First-principles data

| Compound | System | Functional | Remark | Result |
|---|---|---|---|---|
| Cu (111) [Fm3̄m] on BaMg₂P₂ (0001) [P3̄m1] | - | r2SCAN+rVV10 | - | shortest distance across the interface 2.44 Å; interfacial dipole 1.95 eV |
| Sn-doped TiSi(101)/Si(001) interface (Sn on Si site) | 1.69×10¹⁴ per cm² | r²SCAN | an idealized interface; this method failed its lab check | site energy when replacing silicon in the interior of TiSi, with the main interface site taken as zero 1.46 eV |
| film of ZnAl₂S₄ (111) [Fd3̄m] on Th₃N₄ (0001) [R3̄m] | - | r2SCAN+rVV10 with HSE06 band edges | - | hole barrier from the film into the substrate -0.51 eV; electron barrier from the substrate into the film 0.67 eV |
| TiC on InGaAs2(110) | - | r2SCAN with HSE06 band edges | this method failed a lab check: a barrier's change between two contacts on one III–V crystal; this method failed a lab check: a barrier's change between two nitrides or other such compounds on Si or Ge | n-type Schottky barrier -0.18 eV; p-type Schottky barrier 0.69 eV |
| LuRh deposited on Al₂O₃ | - | r2SCAN with HSE06 band edges | a learned potential made the glass; doubtful | p-type Schottky barrier 4.688 eV |
| Sb/diamond (111) interface | - | r2SCAN with HSE06 band edges | this method failed its lab check | n-type Schottky barrier 3.79 eV; p-type Schottky barrier 1.51 eV |
| NbP (103) [I4₁md] on Al₂O₃ (100) [C2/m] | - | r2SCAN+rVV10 | this method failed a lab check: work of separation | separation work 0.38 J/m2 |
| LaRh (001) [Cmcm] on GdGaO₃ (001) [Pnma] | - | r2SCAN+rVV10 | - | shortest distance across the interface 2.20 Å; interfacial dipole -0.67 eV |
| Ga₀.₇Si₀.₃O₁.₆₅ on a 4H-SiC substrate | - | r2SCAN with hybrid band edges | a learned potential made the glass; this method failed a lab check: barrier for electrons | electron barrier from the semiconductor into the insulator -0.042 eV |
| 2D heterostructure arsenene/ZrNI | - | r2SCAN+rVV10 with HSE06 band edges | this method failed a lab check: barrier for holes | hole barrier from the bottom layer into the top layer 0.252 eV |
| InGaSb (In fraction 0.75)/InSb interface (substrate: InP₀.₁₂₅Sb₀.₈₇₅(001)) | - | HSE06 + spin-orbit coupling | a layer has next to no gap | electron barrier from the first layer into the second layer 0.089 eV; hole barrier from the first layer into the second layer -0.027 eV; theoretical Eg(first layer) 0.038 eV; theoretical Eg(second layer) 0.100 eV |
| phosphorene on SiH | - | r2SCAN+rVV10 with HSE06 band edges | - | electron barrier from the bottom layer into the top layer -1.215 eV |
| graphite/monolayer PtSe₂ | - | r2SCAN+rVV10 | - | work per unit area to rigidly separate the interface 0.303 J/m2; monolayer–substrate separation 3.447 Å; WF of the contact 4.321 eV; vacuum-level shift ΔE_vac upon sheet adsorption 0.325 eV |
| I41md NbP(001) on P4/nmm AgLaOS(001) | - | r2SCAN+rVV10 | - | shortest distance across the interface 2.45 Å |
| Zr2Ni on AlGaN2(10-10) | - | r²SCAN | - | energy per unit interface area -1.07 J/m2 |
| SrAg₅ (0001) [P6/mmm]/La₂O₃ (0001) [P3̄m1] | - | r2SCAN+rVV10 with HSE06 band edges | this method failed a lab check: a barrier's change between two metals on one substrate | n-type Schottky barrier 1.72 eV; p-type Schottky barrier 3.55 eV |
| PtIn₂ (111) [Fm3̄m] on Zr₅Ge₃ (0001) [P6₃/mcm] | - | r2SCAN+rVV10 | - | separation work 3.19 J/m2; shortest distance across the interface 2.79 Å; work function difference (film minus the substrate) 1.18 eV |
| Ta₂Se (001) [P4/nmm] on Ag₂O₃ (010) [Fdd2] | - | r2SCAN+rVV10 | this method failed a lab check: work of separation | separation work 2.01 J/m2 |
| Ti3Pt5 on SiGe(110) | - | r2SCAN with HSE06 band edges | this method failed its lab check | n-type Schottky barrier 0.78 eV; p-type Schottky barrier 0.25 eV |
| HfSi on Si(110), with segregated Se | - | r2SCAN with HSE06 band edges | this method failed its lab check | n-type Schottky barrier 0.35 eV; p-type Schottky barrier 0.77 eV |
| Au(W) alloy at 650 K | - | r²SCAN | - | Gibbs energy of GB segregation -0.117 eV; most negative segregation energy -0.185 eV; solute misfit volume -1.040 Å3 |
| Ta3Si on amorphous HfO2 | - | r²SCAN | a learned potential made the glass; this method failed a lab check: effective work function on HfO₂ | effective work function 3.812 eV |
| Cmcm TiSi2(010) on Fd-3m Ge(100) | - | r2SCAN+rVV10 with HSE06 band edges | this method failed a lab check: a barrier's change between two metals on one substrate | n-type Schottky barrier 0.54 eV; p-type Schottky barrier 0.13 eV |
| MgAl₂O₄ (001)–RuAl (110) interface | - | r2SCAN+rVV10 | this method failed a lab check: a work of adhesion's change between two substrates | ideal work of separation (W_sep) 0.88 J/m2; min(W_sep, 2γ_metal) 0.88 J/m2; Young contact angle θY 132 degrees |